Calculated properties

Crystal	Space group	Method	Result
NaCePd2In4	Amm2	r2SCAN	resistivity–mean free path product along the worst axis 24.8 ×10⁻¹⁶ Ω m²; degree of spin polarization of the current -7 %
Rh7Pt4Ga	P-1	r2SCAN	resistivity–mean free path product along the worst axis 10.0 ×10⁻¹⁶ Ω m²